DFT (PBE) run on tetragonal MgS2SeZn2 (100) surface in I-4m2, 8.0 Å slab finished: electron affinity (EA) = 3.70 eV
DFT (PBEsol) run on cubic CoFe in Pm-3m finished: magnetization M = 2.22 μ_B/atom [experimental value: saturation moment per atom = 2.35 μB (CsCl type (B2), atomically ordered)]
SevenNet-0 (machine-learned potential) run on BaSrZrO4 in Cmcm (remark: doubtful: the cell and its end members may not have kept one structure) finished: enthalpy of mixing ΔH_mix from the I4/mmm end members Sr2ZrO4 and Ba2ZrO4 = 12.15 meV atom⁻¹
DFT (PBE) run on orthorhombic GeMgP2 (010) surface in Pna21, 4.1 Å slab finished: surface energy σ = 0.53 J m⁻²
DFT (PBEsol) run on S2Zr, neutral V(S) center in a sheet, 36-atom simulation cell, biaxially strained in-plane by -0.75% finished: vertical height h between the lowest and highest atoms = 3.155 Å, average outward relaxation of the first-neighbor shell around the defect = 0.385 Å, displacement d_max of the most displaced host atom = 0.387 Å
AM05 run on rhombohedral Mg2S5Zn3 in R3m, Sb(Mg) center (site 2 of 2), 1 out of 8 (remark: doubtful: it includes the strain energy of another functional's geometry) finished: energy of substitution = 4.53 eV
PBE+D3(BJ) run on monoclinic Al2GaP3 (010) surface in Cc, 5.8 Å slab finished: ionization potential = 5.59 eV
PBE+D3(BJ) run on monoclinic Ga3In3Se2Te4 in Cm, 2D sheet, 2-layer slab (remark: doubtful) finished: ionization potential = 5.05 eV
DFT-LDA run on orthorhombic NiO2Sr (001) surface in Cmcm, 3.7 Å slab finished: magnetization M = 0.25 μ_B/atom
r2SCAN meta-GGA run on AsB, O(As) center in a sheet, 1 out of 16 finished: max. atomic spin moment m_s = 0.069 Bohr magnetons
DFT (PBE) run on orthorhombic GaInN2 (010) surface in Pmc21, 5.9 Å slab finished: electron affinity (EA) = 4.28 eV
PBE+D3(BJ) run on MoSSe in P3m1, neutral S vacancy (site 2 of 4), 36-atom cell finished: average outward relaxation of the first-neighbor shell around the defect = 0.007 Å, displacement d_max of the most displaced host atom = 0.091 Å